First-principles data

We ran r2SCAN on Ti2GaSi3 (titanium gallium silicide) (space group Amm2) and found that its density of states within about 0.2 eV of the Fermi level is 0.311 states/eV per atom.

We ran LDA on a (11-20) slab of CrV2MoN4 (chromium vanadium molybdenum nitride) (space group P3m1) (6.8 Å thick film) and found that its density of states within about 0.2 eV of the Fermi level is 0.679 states/eV per atom.

We ran r²SCAN+SOC on the (11-20) surface of La2Pt3PdSn2 (space group P3m1) (11.5 Å film) and found that its density of states within about 0.2 eV of the Fermi level is 0.632 states/eV per atom.

When the (101) surface of Ta5Mo4Ni (space group P4/mmm) (9.4 Å film) is calculated with HSE06, the density of states within about 0.2 eV of the Fermi level is 0.689 states/eV per atom.